Computed values

- Ni8N (space group Fm-3m), (111) surface, 4.1 Å film: MACE-MPA-0 (machine-learned potential) surface energy σ 1.91 J/m^2